Simulation summary

[r²SCAN+rVV10] clean Mo(110) surface, tricarbonyl(trimethylenemethane)ruthenium adsorbed on a full inhibitor layer of butylphosphonic acid (bound by BuPO3H2 → PC4H10O3* + ½ H2; 5.9 per nm²), in-plane cell area 1.54 nm²: shortest oxygen–hydrogen distance, from the molecule to an inhibitor = 2.55 angstrom, z-position of the precursor Ru relative to the top heavy atom of the undisturbed layer = 3.7 angstrom, sum of the Bader net atomic charges over the adsorbed molecule = -0.01 e
[RPBE-D3//r²SCAN+rVV10] atomic H adsorbed on the clean GaAs(110) surface, surface coverage 0.74 /nm² (remark: the same calculation in r2SCAN+rVV10 missed its lab check): E_ads (negative for stable adsorption) = -1.57 eV, adsorption energy referenced to half a gas-phase H2 molecule = 0.71 eV
[optB88-vdW//rev-vdW-DF2] CH3C(CH2)(CH3)N(ads) → CH3C(CH3)N(ads) + CH2(ads) on Mo3Si(110) with Si termination (remark: not checked against measurements): reaction energy with each species adsorbed separately = 0.52 eV
[r²SCAN+rVV10//rev-vdW-DF2] MeCp/Ir(111) adlayer, slab cell with a surface area of 1.61 nm² (remark: not checked against measurements; a forced packing, past saturation): ΔEf per adsorbate at 4.3 nm^-2 vs. CH4(g) and H2(g), mean = 6.42 eV
[DFT (PBEsol)] monoclinic (P21/c) Hf0.5Zr0.5O2 with Ge on 6.25% of the cation sites, clamped to the polar phase's (111) plane at +1% biaxial strain, in its own lowest orientation, one quasi-random Hf15Zr15Ge2O64 cell (remark: not checked against measurements; the monoclinic phase is strongly distorted): εr^S (static, mean) = 36.2, clamped out-of-plane static permittivity, long axis ≈55° and twofold axis ≈55° from the film normal, normal within its acute angle = 24.5, average high-frequency dielectric constant ε∞ = 5.11, ε_min^S (static, smallest principal value) = 18.6, median principal value of the static relative permittivity tensor, constant strain = 27.2, highest principal static relative permittivity at constant strain = 62.6
[transition-state theory on optB88-vdW//r²SCAN+rVV10] Cu2O(100) with 5.6 bridging OH/nm² (model of native copper oxide), reaction MoCp2H2 → MoH(C5H5)2* + H* (MoCp2H2 = bis(cyclopentadienyl)dihydridomolybdenum), 1.43 nm² periodic slab, gas held at 10 Pa (remark: r2SCAN+rVV10 missed its lab check on sticking probabilities; a lower path may exist): Arrhenius activation energy for reaction from the adsorbed state (250 °C) = 1.66 eV, log10 of the first-order rate constant for reaction of the adsorbed species, in s⁻¹, at 250 °C = -3.7, log kb (base 10, backward reaction, s⁻¹) at 250 °C = -1.5, log10 of the one-way (forward) rate per site in s⁻¹ at 250 °C, with no reverse reaction = -7.4
[ωB97M-V//r²SCAN+rVV10] atomic H adsorbed on bare α-quartz SiO2(0001), closed by siloxane bridges, coverage 0.70 per nm² (remark: not checked against measurements): E_ads (negative for stable adsorption) = 0.02 eV, adsorption energy referenced to half a gas-phase H2 molecule = 2.37 eV
[RPBE] epitaxial Ni strained to the in-plane lattice of Ru(0001) (remark: the same calculation in r2SCAN+rVV10 missed its lab check on wetting): differential formation energy per atom of monolayer 1, unstrained bulk metal reference (wetting if negative) = -0.08 eV, ΔE per atom for adding monolayer 2 from unstrained bulk metal = 0.16 eV, ΔE per atom for adding monolayer 3 from unstrained bulk metal = 0.15 eV, difference in surface energy between the 1 ML-covered and clean substrate, film atoms referenced to the bulk metal = -0.20 J m⁻², per-atom atomization energy of the first adsorbed monolayer, to free atoms and the bare substrate = 4.21 eV, subsurface burial energy of the first monolayer, per atom (negative if burial is favored) = 0.52 eV
[harmonic transition-state theory on optB88-vdW//rev-vdW-DF2] decomposition of surface-bound CH3CH(CH3)CH(CH3)CH3 to surface-bound CH3CH(CH3)C(CH3)CH3 and hydrogen adatom on Ru(10-15) (remark: the same calculation in rev-vdW-DF2 missed its lab check on barriers): log10(k1/s⁻¹), forward step, T = 200 °C = 7.7, log10(k1/s⁻¹), forward step, T = 300 °C = 8.5, log10(k1/s⁻¹), forward step, T = 400 °C = 9.0, log10(k_rev/s⁻¹) at 300 °C, per site at unit coverages = 5.8, log10 γ at 300 °C, γ = reaction probability per gas-surface collision = -0.2
[r²SCAN+rVV10] antipolar orthorhombic (Pbca) HfO2 doped with 6.25 cat.% Fe, charge-compensated by oxygen vacancies on 1.56% of the O sites, zero external stress, random alloy modelled by one Hf30Fe2O63 SQS: Q_Bader(Fe), mean = 1.86 e, Q_Bader(Hf), mean = 2.73 e, Q_Bader(O), mean = -1.36 e
[rev-vdW-DF2] O_Si defect 0.4 Å beneath the Sc-terminated (010) surface of ScSi, axes c < a < b, O relaxes off the site (remark: this method missed its lab check on pure metals; metastable, as a structure with a displaced host atom lies lower): substitution energy of O for Si (O referenced to gas-phase H2O minus H2, Si to solid Si) = -0.52 eV, energy change on moving the impurity to this site from an equivalent site 5.4 Å below the surface = -0.59 eV
[HSE06 on r²SCAN geometries] amorphous In-Ga-Zn-O (In:Ga:Zn = 1:3:2), Zn atom (bonded to 4 O; to 5 O without the defect; 3.99 Å from the defect) at an O vacancy (charge 0; the missing O was bonded to 2 In and 1 Ga; nearest metals Ga at 1.6 Å, In at 1.7 Å, In at 2.2 Å, Zn at 2.7 Å and Ga at 2.7 Å) (remark: such values missed their lab check; a learned potential made the glass): C_Q(⁶⁷Zn) = -24.5 MHz
[DFT (PBEsol)] perovskite SrTiO3 with 2 La for Sr and 2 Sc for Ti in 8 formula units, one quasi-random cell, stress-free, space group Cc, pseudocubic axes a ≤ b ≤ c (remark: not checked against measurements; its symmetry isn't settled): unit-cell dimension a = 3.929 angstrom, unit-cell edge length b = 3.929 angstrom, c-axis length = 3.938 angstrom, Vf.u. = 60.79 Å³, average M–X–M angle between connected octahedra = 163.0 deg, largest deviation of α, β or γ from 90° = 0.1 deg
[HSE06 ΔSCF on r²SCAN+rVV10 geometries] clean (100)-oriented MgO surface, surface Mg atom (bonded to 5 O, and to Cl of the adsorbate; level with the adsorbate-free surface's top heavy atom; one of 2 alike) beside intact adsorbed AlCl3, at a coverage of 0.71/nm² (remark: its lab check passed, but had no case like this; its calibration, in a metal, may not carry over): Mg 2p3/2 XPS binding energy referred to the vacuum level of the surface before adsorption and calibrated to a single measured peak = 53.96 eV
[ωB97M-V//r²SCAN+rVV10] hydroxylated hexagonal La2O3(0001) (10.0 OH nm⁻²), reaction O-H* + Ta(NtBu)(NEt2)3 → O-Ta(NtBu)(NEt2)2* + HNEt2 (first ligand exchange), in-plane supercell area 1.20 nm² (remark: not checked against measurements): reactant adsorption energy (negative if bound) = -1.70 eV, reaction energy from separated reactants to separated products = -2.08 eV, reaction energy at the most stable site found, from separated reactants to separated products = -2.33 eV, energy of the adsorbed products relative to the separated reactants, before desorption = -1.42 eV
[r²SCAN molecular dynamics] clean Si(100)-p(2×2) buckled-dimer surface after addition of 0.8 HCl per nm², recoil ejection of SiCl from the surface, surface-normal impulse toward the vacuum on all of SiCl, linked to the slab by 3 Si–Si bonds, its Si located 1.94 Å below the uppermost atom, 1.18 nm² cell at 0 K (remark: not checked against measurements): estimated outward kinetic energy of the ejected SiCl after a recoil of 9.184 eV = 0.03 eV
[r²SCAN+rVV10] free-standing Hf0.5Zr0.5O2 slab (parent phase: monoclinic P21/c, orientation: (111), cation layers: 2), alternating planes of hafnium and zirconium, uptake of 4 H2O per 49 Å² cell on each face (remark: not checked against measurements; sensitive to the arrangement of H): magnitude of the vacuum-level offset between the two faces = 0.16 eV, change in ionization potential relative to the bare film (from the bulk VBM, averaged over both surfaces) = -0.83 eV
[r²SCAN + T-matrix and Boltzmann transport] zinc-blende GeSi [F-43m], point defect Ta(Ge), ordered cell, defect charge -1, 2S = 2, no phonon scattering by free carriers (remark: this method missed its lab check on dopants that give free carriers; leaves out scattering by the defect's spin or reorientation; the real, disordered material conducts heat much less well): n_defect for a 10% reduction in κL at room temperature = 1.3e+18 per cm³, n_defect for a 50% reduction in κL at room temperature = 2.6e+19 per cm³
[r²SCAN with HSE06 band edges] B-Ta2O5, point defect Cr(Ta) (remark: a charge may not be stable; this method missed its lab check on levels): zero-phonon energy for electron capture at a centre of charge -1 = 2.48 eV, lattice reorganization energy λ (e⁻ capture, initial q = -1) = 1.15 eV, average phonon energy ⟨ħω⟩ for electron trapping at a defect of charge -1 = 80 meV, lower bound to the Huang-Rhys S factor for electron capture at a centre in charge state -1 = 14.4, classical ΔEb for nonradiative electron capture at charge -1 = 0.39 eV, FWHM at room temperature of the luminescence from electron capture by a centre of charge -1 = 0.75 eV
[optB86b-vdW on r²SCAN geometries] TiSi2 [Fddd], palladium diffusing by the vacancy mechanism, occupying the Si lattice site, associated with a missing Si atom, lattice constants in the order c > b > a (remark: not checked against measurements; an upper bound; activation energies built on it missed their lab check): migration barrier within the (001) plane = 1.05 eV, upper bound on the migration barrier for three-dimensional diffusion = 1.06 eV, highest saddle-point energy for solute jumps, relative to the most stable solute–vacancy pair = 0.88 eV
[HSE06-D3(BJ)//r²SCAN+rVV10] clean GaN(0001) with a 2×2 Ga-adatom reconstruction, reaction AlCl3(g) → AlCl2* + Cl* (dissociative adsorption; AlCl2 goes to the Ga adatom and Cl to the Ga rest atom) at an adatom and the nearest rest atom (bare Ga and bare Ga), in-plane supercell area 1.05 nm² (remark: not checked against measurements): reactant adsorption energy (negative if bound) = -2.81 eV
[r²SCAN-D4/SMD//B3LYP-D4 with no outer waters] aqueous conversion of [Ag(C3H2O4)(H2O)2]⁻ (roughly seesaw, singlet, ligand bound by 2 carboxyl O) to [Ag(C3H2O4)(H2O)]⁻ (trigonal planar, singlet, ligand bound by 2 carboxyl O), balanced by liquid water; ligand, in any protonation state: malonate (remark: not checked against measurements): ΔG°(25 °C) = 0.3 kJ/mol
[ωB97M-V//ωB97X-D3(BJ)] gas-phase dissociation BCl3(NCMe)⁻ → BCl2(NCMe) + Cl⁻, NCMe: acetonitrile (remark: not checked against measurements): dissociation energy at 0 K = 1.39 eV
[r²SCAN+rVV10] clean W(110) surface, reaction Hf(NO3)4 → HfN4O12* (with its ring open) at a full inhibitor layer of butanethiol (bound by BuSH → C4H9* + S* + ½ H2; 2.7 per nm²), in-plane cell area 1.48 nm² (remark: not checked against measurements; a product has no bond to the surface, and might desorb; other bonds change too): reaction energy with the products still adsorbed, referenced to the separated reactants = -5.85 eV
[r²SCAN+rVV10//rev-vdW-DF2] Ni2Si [Pnma], (101) surface, outer planes as cut: Ni/Ni/Si/Ni at depths of 0.0/0.1/0.3/0.6 Å, axes: 5.0 × 3.7 × 7.0 Å (remark: not checked against measurements): surface formation energy (at mid-range chemical potentials) = 3.09 J m⁻²
[r²SCAN on r²SCAN+rVV10 geometries] Si36N22C28H54 model of a-SiCN:H at 39 at% H, reaction Si-C + CH3OH → Si-OCH3 + H-C of one molecule with one Si-C bond, for one representative 1.87 Å Si–C bond, attacked Si coordinated by 1 N and 3 C, leaving C by 2 H and 2 Si, at 105°, 113° and 117° to the breaking bond (remark: not checked against measurements; the glass is a bond-switching model): ΔE(free molecule + empty glass → pre-reaction complex) = -0.23 eV
[harmonic transition-state theory on RPBE//rev-vdW-DF2] reaction Al(C2H5)(Cp)* → Al(Cp)* + C2H5* on Al-terminated θ-CuAl2(001) (remark: a bond is so stretched that an adsorbate may be little more than its pieces; the path may not begin at the reactant's pose): log10(k1/s⁻¹), forward step, T = 200 °C = 5.9, log10(k1/s⁻¹), forward step, T = 300 °C = 6.9, log10(k1/s⁻¹), forward step, T = 400 °C = 7.7
[HSE06 on r²SCAN geometries] amorphous In-Zn mixed oxide with a molar In-to-Zn ratio of 5:1, In atom (bonded to 6 O; 3.71 Å from the defect) at an O vacancy (charge 0; the missing O was bonded to 1 In and 2 Zn; nearest metals In at 1.7 Å, Zn at 1.7 Å, Zn at 2.6 Å, In at 3.5 Å and In at 3.6 Å) (remark: such values missed their lab check, which had only other elements; a learned potential made the glass; the sign means little, as η is near 1): quadrupole coupling constant C_Q of ¹¹⁵In = -274 MHz
[LAK ΔSCF on r²SCAN geometries] amorphous In-Ga-Zn oxide (In:Ga:Zn = 3:1:1), In atom (with a share of the trapped electrons; neighbours O at 2.18, 2.19, 2.25, 2.26 and 2.63 Å; nearest metal In at 2.81 Å; 2.8 Å from the defect) at interstitial H (charge -1; as a hydroxyl; nearest metals In at 2.5 Å, Zn at 2.7 Å, In at 2.7 Å, In at 2.8 Å and In at 3.1 Å) (remark: not checked against measurements; a learned potential made the glass; it may ionize in a larger cell; metals trap two of the electrons, and in HSE06 such forms are almost never as stable as charge +1; includes a lasting rearrangement of the glass; without the cell's charged background, about 0.2 eV higher per unit of positive charge): core-electron binding energy shift ΔCEBE of In 3d from the In mean in the defect-free film = -0.41 eV
[r2SCAN meta-GGA] SiO2 on Si0.5Ge0.5(001) pseudomorphic to Si, Si dangling bond (backed by two Si and one Ge, a centre of the Pb family) near the interface, 0.9 Å into the Si0.5Ge0.5 from interface 1, total charge +1, reaction: Si-H + H in a bond of the channel → bare Si + H2 (remark: one path at one site in one model; the same calculation in HSE06 missed its lab check): Ea (forward) = 1.10 eV
[CCSD(T)//ωB97X-D3(BJ)] reaction HNC(g) → CN(g) + H(g), parent molecule: hydrogen isocyanide (remark: not checked against measurements): bond dissociation energy D_0 = 4.76 eV
[DFT (PBEsol)] α-Al2O3(0001) (hydroxylated, bridging OH: 15.3 nm⁻²), band of the bend of OH bonded to two Al and Hf (the lower in wavenumber of 2 such; one mode per cell) at the reacting site after the step O-H* + HfI4 → O-HfI3* + HI, 1.4 nm² per periodic cell (remark: not checked against measurements; the product may have lower forms; rough, from few k-points): absolute IR intensity A per cell (E ∥ surface, both directions summed) = 65 km/mol